MS-PBEl predicts that BaCu2GaS4 [I-42m] has a density of states within about 0.2 eV of the Fermi level of 0.475 states/eV per atom.
TM predicts that Co2GaGe [Fm-3m] (+4.5% biaxial strain in the (001) plane, other dimensions held) has a density of states within about 0.2 eV of the Fermi level of 0.389 states/eV per atom, a mean Fermi velocity of 5.129 10⁵ m/s, a spin polarisation near the Fermi level of 20.03 %, a largest spin moment on one atom of 0.763 μB, an energy relative to the unstrained cell of 59.44 meV/atom and a mean in-plane stress, positive in tension of 16.04 GPa.
AM05 predicts that In2Au4AsBi [Fmmm] (on the lattice of In2Au4SbBi) (remark: doubtful) has a density of states within about 0.2 eV of the Fermi level of 0.483 states/eV per atom.
MS2 predicts that WC-type MoP has a density of states within about 0.2 eV of the Fermi level of 0.386 states/eV per atom and a mean Fermi velocity of 6.220 10⁵ m/s.
DFT-PBEsol predicts that Zr3N2 [R-3m] (-2.4% uniaxial strain along [1-100]) has a density of states within about 0.2 eV of the Fermi level of 0.496 states/eV per atom, an energy relative to the unstrained cell of 5.497 meV/atom and a uniaxial stress, positive in tension of -6.387 GPa.
HISS predicts that GeSbAs2 [Cm] has a density of states within about 0.2 eV of the Fermi level of 0.307 states/eV per atom and a mean Fermi velocity of 9.902 10⁵ m/s.
HSE12s predicts that Ta2NbAsB2 [Amm2] (remark: doubtful: this method may have relaxed the cell to another structure than the given one) has a density of states within about 0.2 eV of the Fermi level of 0.402 states/eV per atom.
r²SCAN+rVV10 predicts that L11 PtPd [R-3m] has a density of states within about 0.2 eV of the Fermi level of 1.777 states/eV per atom and a mean Fermi velocity of 3.592 10⁵ m/s.
HISS predicts that YHfPdCu [F-43m] has a density of states within about 0.2 eV of the Fermi level of 0.465 states/eV per atom and a mean Fermi velocity of 5.054 10⁵ m/s.
hybrid DFT (HSE06) predicts that Ca2HgNSb [P4/mmm] has a density of states within about 0.2 eV of the Fermi level of 0.174 states/eV per atom.
DFT (r2SCAN) predicts that ordered LaYP0.5Sb0.5Bi [P2/m] (+1.2% biaxial strain in the (100) plane) has a density of states within about 0.2 eV of the Fermi level of 0.110 states/eV per atom, an energy relative to the unstrained cell of 2.722 meV/atom and a mean in-plane stress, positive in tension of 1.145 GPa.
AM05 predicts that Al4NAs3 [Amm2] (+3% biaxial strain in the (010) plane) (remark: doubtful: the average over energy may be far from the value at the Fermi level itself, and can even change the other way) has a density of states within about 0.2 eV of the Fermi level of 0.124 states/eV per atom.
hybrid DFT (HSE06) gives Sc4PSe3 [Pm-3m] (-1% biaxial strain in the (111) plane) (remark: doubtful) a density of states within about 0.2 eV of the Fermi level of 0.458 states/eV per atom.
vdW-DF2 predicts that Ir2CuZn [P4mm] (+1.5% uniaxial strain along [100], other dimensions held) has a density of states within about 0.2 eV of the Fermi level of 0.932 states/eV per atom, a mean Fermi velocity of 3.012 10⁵ m/s, an energy relative to the unstrained cell of 2.754 meV/atom and a uniaxial stress, positive in tension of 3.700 GPa.
PBEsol+SOC gives MnGeN2 [P63/mmc] (on the lattice of CoGeN2) a density of states within about 0.2 eV of the Fermi level of 0.432 states/eV per atom, a largest spin moment on one atom of 2.331 μB and a largest orbital moment on one atom, in size of 0.012 μB. In experiments on unstrained MnGeN2 (Pna21), the ordered moment is 3.5 μB (for Mn, 298 K).
hybrid DFT (HSE06) predicts that Zr4N [Pm-3m] has a density of states within about 0.2 eV of the Fermi level of 0.705 states/eV per atom.